formula  case  functional  remark  result
bilayer Ta2Pd3Te5  -  r²SCAN+rVV10  this method failed a lab check: work of separation  work of adhesion (W_ad) 0.353 J/m^2
rhombohedral silver indium oxide (01-12)/tetragonal germanium dioxide (100) stack  -  r²SCAN+rVV10  -  ideal work of separation (W_sep) 0.81 J/m^2; shortest nearest-neighbour distance across the interface 1.84 Å; interfacial dipole -1.56 eV
La(001) on TiAl-ended Ti3AlC(001) (antiperovskite structure)  -  r²SCAN+rVV10  -  separation work 2.07 J/m^2; work of adhesion (capped at twice the metal surface energy) 1.68 J/m^2; contact angle (CA) 0 deg; interlayer distance at the interface 2.46 Å
β-Al0.25Ga1.75O3/β-Al1.25In0.5Ga0.25O3, (−201) orientation, at the in-plane lattice constant of β-Ga2O3  -  a dielectric-dependent hybrid + SOC  -  conduction band step from the first layer to the second layer 0.459 eV; computed E_g(first layer) 5.247 eV; computed E_g(second layer) 5.586 eV
barium titanate/lead titanate, (001) orientation, at the in-plane lattice constant of LaAl0.75In0.25O3  -  a dielectric-dependent hybrid + SOC  -  valence band step from the second layer to the first layer -0.926 eV; computed E_g(first layer) 3.198 eV; computed E_g(second layer) 2.336 eV
orthorhombic barium germanate (001) with a rhombohedral PdCoO2(01-12) overlayer  -  r²SCAN+rVV10 with HSE06 band edges  this method failed a lab check: a barrier's change between two metals on one substrate  E_c − E_F at the interface 2.01 eV; E_F − E_v at the interface 3.50 eV
cubic HfW2(100)/defect chalcopyrite zinc aluminum telluride (100) stack  -  r²SCAN+rVV10  -  shortest nearest-neighbour distance across the interface 2.53 Å; interfacial dipole -1.43 eV
MgS0.75Te0.25/Cd0.25Mg0.75Se, (001) orientation, at the in-plane lattice constant of InP  -  HSE06 + SOC  -  conduction band step from the first layer to the second layer -0.535 eV; valence band step from the second layer to the first layer 0.303 eV; computed E_g(first layer) 3.087 eV; computed E_g(second layer) 2.855 eV
tetragonal tin monoxide (001) with a cubic calcium(100) overlayer  -  r²SCAN+rVV10 with HSE06 band edges  this method failed a lab check: a barrier's change between two metals on one substrate  E_c − E_F at the interface -0.02 eV; E_F − E_v at the interface 0.27 eV
potassium niobate/La0.5Bi0.5ScO3, (001) orientation, at the in-plane lattice constant of PrScO3  -  a dielectric-dependent hybrid + SOC  this method failed a lab check: barrier for electrons  conduction band step from the first layer to the second layer 1.656 eV
zinc(0001) in contact with Hf-terminated strontium hafnate (010)  -  r²SCAN+rVV10  this method failed a lab check: a work of adhesion's change between two substrates  separation work 0.81 J/m^2; work of adhesion (capped at twice the metal surface energy) 0.81 J/m^2; contact angle (CA) 66 deg
gallium contact on AlGaN2(0001)  -  r²SCAN with HSE06 band edges  this method failed its lab check  E_c − E_F at the interface 1.58 eV; E_F − E_v at the interface 2.61 eV
film of cubic TbNiSb(100) on cubic strontium zirconate (100)  -  r²SCAN+rVV10 with HSE06 band edges  4f levels left out  valence band step from the substrate to the film 3.56 eV; conduction band step from the substrate to the film -0.84 eV
ZrRu2 contact on 6H-SiC(000-1)  -  r²SCAN with HSE06 band edges  this method failed its lab check  E_c − E_F at the interface 1.26 eV; E_F − E_v at the interface 1.64 eV
Al0.25Ga0.75N/Al0.75Ga0.25N on GaN(0001)  -  HSE06 + SOC  this method failed a lab check: barrier for holes  valence band step from the second layer to the first layer 0.227 eV
MoSi2-type TaNi2(001)/cubic barium oxide (100) stack  -  r²SCAN+rVV10  -  shortest nearest-neighbour distance across the interface 1.93 Å; interfacial dipole 3.81 eV
O_N at the Pd(001)/GaN(0001) interface  0.71×10¹⁴/cm²  r2SCAN  the reference site may not be converged; an idealized interface; this method failed its lab check on Si and Ge  ΔE_seg (GaN bulk → interface) -1.35 eV
Cr(110) on HfO2(101) (tetragonal zirconia structure)  -  r²SCAN+rVV10  this method failed a lab check: a work of adhesion's change between two substrates  separation work 2.03 J/m^2; work of adhesion (capped at twice the metal surface energy) 2.03 J/m^2; contact angle (CA) 111 deg
chromium(110) in contact with nickel monosilicide (011)  -  r²SCAN+rVV10  -  interlayer distance at the interface 1.89 Å
film of hexagonal silicon nitride (10-10) on tetragonal barium triselenide (101)  -  r²SCAN+rVV10 with HSE06 band edges  -  valence band step from the substrate to the film -1.11 eV; conduction band step from the substrate to the film 2.83 eV
Zn0.25Mg0.75S/magnesium sulfide, (001) orientation, at the in-plane lattice constant of GaAs  -  HSE06 + SOC  -  conduction band step from the first layer to the second layer 0.159 eV; valence band step from the second layer to the first layer 0.320 eV; computed E_g(first layer) 4.055 eV; computed E_g(second layer) 4.534 eV
Pm-3m Sc3InN(110) on I-42d CuGaSe2(110)  -  r²SCAN+rVV10  -  shortest nearest-neighbour distance across the interface 2.20 Å; interfacial dipole -1.94 eV
trigonal zirconium disulfide (0001) with a CsCl-type NdHg(111) overlayer  -  r²SCAN+rVV10 with HSE06 band edges  this method failed a lab check: a barrier's change between two metals on one substrate; 4f levels left out  E_c − E_F at the interface 0.29 eV; E_F − E_v at the interface 1.38 eV
P63/mmc Mo2GaC(0001) on P-4m2 AlGaAs2(112) [zincblende (110)]  -  r²SCAN+rVV10  -  shortest nearest-neighbour distance across the interface 2.48 Å; interfacial dipole 0.49 eV
Pbam Ti9Se2(010) on Fm-3m GeTe(100)  -  r²SCAN+rVV10  this method failed a lab check: work of separation  ideal work of separation (W_sep) 1.56 J/m^2
rock-salt indium monotelluride (100)/tetragonal barium molybdate (001) stack  -  r²SCAN+rVV10  -  shortest nearest-neighbour distance across the interface 2.44 Å; interfacial dipole 0.46 eV
nickel antimonide contact on InGaAs2(001)  -  r²SCAN with HSE06 band edges  this method failed a lab check: a barrier's change between two contacts on one III–V crystal; this method failed a lab check: a barrier's change between two nitrides or other such compounds on Si or Ge  E_c − E_F at the interface -0.03 eV; E_F − E_v at the interface 0.55 eV
film of α-SrBr2(110) on tetragonal barium triselenide (101)  -  r²SCAN+rVV10 with HSE06 band edges  -  valence band step from the substrate to the film -1.90 eV; conduction band step from the substrate to the film 1.76 eV
GaAs0.8125P0.1875/GaAs0.9375P0.0625, (001) orientation, at the in-plane lattice constant of In0.25Al0.75P  -  HSE06 + SOC  -  conduction band step from the first layer to the second layer -0.067 eV; valence band step from the second layer to the first layer -0.078 eV; computed E_g(first layer) 1.596 eV; computed E_g(second layer) 1.451 eV
Pt3Si contact on In2AsP(001)  -  r2SCAN  -  energy per unit interface area 0.68 J/m^2
α-Ta(110)/orthorhombic AlO2H(100) stack  -  r²SCAN+rVV10  -  shortest nearest-neighbour distance across the interface 2.21 Å; interfacial dipole 1.99 eV
crystalline W3ZrN4/zirconia stack, with 2 O/nm² at the interface  -  r²SCAN with HSE06 band edges  a learned potential made the glass; doubtful  E_F − E_v at the interface 3.938 eV